In₂NAs [R3m, no. 160] | vdW-DF-cx (remark: doubtful) | mean Fermi velocity 3.511 10⁵ m/s
CdZr2Mo [P4/mmm] | DFT (PBEsol) (remark: doubtful) | mean Fermi velocity 3.615 10⁵ m/s
NaCl-type CdSe | r2SCAN meta-GGA | mean Fermi velocity 3.139 10⁵ m/s
Nb₂MoRu [P4/mmm, no. 123] | HSE12s (remark: doubtful) | mean Fermi velocity 5.653 10⁵ m/s